{"formula": "Ga3Al3P4Sb2", "sg": "Cm", "case": "neutral Sb-on-P antisite (site 3 of 4), 36-atom cell, from the pure elements", "xc": "r2SCAN", "defect formation energy [eV]": 0.89}
{"formula": "Au5Ag2Cu", "sg": "C2/m", "case": "neutral Cu interstitial, 32-atom cell, from the pure elements", "xc": "r2SCAN", "defect formation energy [eV]": 1.66}